## Y2GaSnGe (space group Cm)
optPBE-vdW results
remark: doubtful: it includes the strain energy of another functional's geometry
ΔE_mix vs. Immm Y2GaGe2 and Immm Y2GaSn2: 19.29 meV atom⁻¹